DFT results

1. Ca2Mg2CdO5 (#71): DFT (PBEsol) mean Ca–neighbor distance (6 nearest neighbors) 2.317 Å